First-principles data

According to r2SCAN, Sr3In3Sn2 (Cmcm, orthorhombic) has a colour CIELAB (L*) of 81, a colour CIELAB (a*) of -2, a colour CIELAB (b*) of -1 and a colour CIELAB (C*) of 2. According to r2SCAN, Mn3NiRh4 (Pmmm, orthorhombic) has a colour CIELAB (L*) of 83, a colour CIELAB (a*) of -1, a colour CIELAB (b*) of -2 and a colour CIELAB (C*) of 2. At the r2SCAN level, ScMgCo (Cmcm, orthorhombic) shows a colour CIELAB (L*) of 81, a colour CIELAB (a*) of 0.00, a colour CIELAB (b*) of 3 and a colour CIELAB (C*) of 4. At the r2SCAN+rVV10 level, LaMgSb2 (P4/nmm, tetragonal) shows a colour CIELAB (L*) of 66, a colour CIELAB (a*) of 1, a colour CIELAB (b*) of -12 and a colour CIELAB (C*) of 12. According to r2SCAN, ZrTi2V (P4/mmm, tetragonal) has a colour CIELAB (L*) of 76, a colour CIELAB (a*) of 1, a colour CIELAB (b*) of 0.00 and a colour CIELAB (C*) of 1. According to r2SCAN, TiPt2Ga2 (Pmmn) has a colour CIELAB (L*) of 78, a colour CIELAB (a*) of -5, a colour CIELAB (b*) of 3 and a colour CIELAB (C*) of 6. At the r2SCAN level, Sr2Pt6BSb (R-3m) shows a colour CIELAB (L*) of 81, a colour CIELAB (a*) of -2, a colour CIELAB (b*) of 7 and a colour CIELAB (C*) of 8. At the r2SCAN+rVV10 level, Ag2BiSbTe4 (I-4m2, tetragonal) shows a colour CIELAB (L*) of 85, a colour CIELAB (a*) of 1, a colour CIELAB (b*) of -3 and a colour CIELAB (C*) of 4. According to r2SCAN, La2Pt4In3Si (P-4m2, tetragonal) has a colour CIELAB (L*) of 76, a colour CIELAB (a*) of 0.00, a colour CIELAB (b*) of 7 and a colour CIELAB (C*) of 7. At the r2SCAN level, Au4GaSn (C2/m, monoclinic) shows a colour CIELAB (L*) of 87, a colour CIELAB (a*) of 1, a colour CIELAB (b*) of 2 and a colour CIELAB (C*) of 2. According to r2SCAN+rVV10, Ba2AuGaN (P21/m, monoclinic) has a colour CIELAB (L*) of 60, a colour CIELAB (a*) of 5, a colour CIELAB (b*) of -5 and a colour CIELAB (C*) of 7. At the r2SCAN level, SrAg2Al2 (I4/mmm, tetragonal) shows a colour CIELAB (L*) of 88, a colour CIELAB (a*) of -3, a colour CIELAB (b*) of 10 and a colour CIELAB (C*) of 10. At the r2SCAN+rVV10 level, Sn3TeSe2 (Immm, orthorhombic) shows a colour CIELAB (L*) of 86, a colour CIELAB (a*) of -3, a colour CIELAB (b*) of 1 and a colour CIELAB (C*) of 3. According to r2SCAN, Ag6ZnAl (P-6m2, hexagonal) has a colour CIELAB (L*) of 93, a colour CIELAB (a*) of -1, a colour CIELAB (b*) of 11 and a colour CIELAB (C*) of 12. At the r2SCAN level, Hf3Cu4Ga4 (Immm) shows a colour CIELAB (L*) of 76, a colour CIELAB (a*) of -1, a colour CIELAB (b*) of 3 and a colour CIELAB (C*) of 3. According to r2SCAN, CaLa2Pd4Ge3 (P-4m2) has a colour CIELAB (L*) of 72, a colour CIELAB (a*) of 0.00, a colour CIELAB (b*) of 3 and a colour CIELAB (C*) of 3. At the r2SCAN level, Ni2P (Fm-3m, cubic) shows a colour CIELAB (L*) of 71, a colour CIELAB (a*) of 4, a colour CIELAB (b*) of -1 and a colour CIELAB (C*) of 5. At the r2SCAN level, Li6Ag5Zn (C2/m) shows a colour CIELAB (L*) of 93, a colour CIELAB (a*) of 1, a colour CIELAB (b*) of 2 and a colour CIELAB (C*) of 2. According to r2SCAN, Ca2Ga6Al (P-3m1) has a colour CIELAB (L*) of 86, a colour CIELAB (a*) of -2, a colour CIELAB (b*) of 1 and a colour CIELAB (C*) of 2. At the r2SCAN level, YbMgF4 (C2/c, monoclinic) shows a colour CIELAB (L*) of 29, a colour CIELAB (a*) of 5, a colour CIELAB (b*) of 2 and a colour CIELAB (C*) of 5. According to r2SCAN, La3MgPt8 (R3m, rhombohedral) has a colour CIELAB (L*) of 78, a colour CIELAB (a*) of -2, a colour CIELAB (b*) of 1 and a colour CIELAB (C*) of 2. At the r2SCAN level, ThRh2Ga (P63/mmc, hexagonal) shows a colour CIELAB (L*) of 78, a colour CIELAB (a*) of -4, a colour CIELAB (b*) of 3 and a colour CIELAB (C*) of 5. At the r2SCAN level, La2YRu (Pnma, orthorhombic) shows a colour CIELAB (L*) of 80, a colour CIELAB (a*) of 0.00, a colour CIELAB (b*) of -2 and a colour CIELAB (C*) of 2. At the r2SCAN level, ordered Mg2PtIn0.5Ga0.5 (P-6m2, hexagonal) shows a colour CIELAB (L*) of 79, a colour CIELAB (a*) of -6, a colour CIELAB (b*) of 6 and a colour CIELAB (C*) of 8. According to r2SCAN, NiGeAs4 (P21/c, monoclinic) has a colour CIELAB (L*) of 81, a colour CIELAB (a*) of -1, a colour CIELAB (b*) of -1 and a colour CIELAB (C*) of 1. At the r2SCAN level, Pd5ZnP (P4/mmm, tetragonal) shows a colour CIELAB (L*) of 82, a colour CIELAB (a*) of 0.00, a colour CIELAB (b*) of 1 and a colour CIELAB (C*) of 1. At the r2SCAN level, ScGa6Al2 (P21/c, monoclinic) shows a colour CIELAB (L*) of 88, a colour CIELAB (a*) of 1, a colour CIELAB (b*) of 1 and a colour CIELAB (C*) of 2. At the r2SCAN+rVV10 level, Th6Si2PTe3 (C2/m, monoclinic) shows a colour CIELAB (L*) of 61, a colour CIELAB (a*) of 0.00, a colour CIELAB (b*) of -5 and a colour CIELAB (C*) of 5. At the r2SCAN level, CaCoSn3 (I4mm, tetragonal) shows a colour CIELAB (L*) of 79, a colour CIELAB (a*) of 6, a colour CIELAB (b*) of 2 and a colour CIELAB (C*) of 6. At the r2SCAN level, La3Ir2Pd2Ge4 (Immm, orthorhombic) shows a colour CIELAB (L*) of 70, a colour CIELAB (a*) of 3, a colour CIELAB (b*) of 0.00 and a colour CIELAB (C*) of 3. According to r2SCAN, Y2Ru2Sn (C2/c, monoclinic) has a colour CIELAB (L*) of 79, a colour CIELAB (a*) of 2, a colour CIELAB (b*) of 0.00 and a colour CIELAB (C*) of 2. At the r2SCAN level, LaRhCuAl2 (P4/nmm, tetragonal) shows a colour CIELAB (L*) of 80, a colour CIELAB (a*) of 0.00, a colour CIELAB (b*) of 5 and a colour CIELAB (C*) of 5.